First-principles data

r2SCAN+rVV10 gives O2 on rutile SnO2(110) with a fluorinated surface of 4.7 terminal and 4.7 bridging F per nm² (coverage 0.78 per nm², intact) (remark: the gap nearly closes, so it's sensitive to the cell and method) a minimum non-bonding separation of adsorbate O from surface Sn of 3.67 Å and a largest Δr(O–O) upon adsorption of -0.004 Å.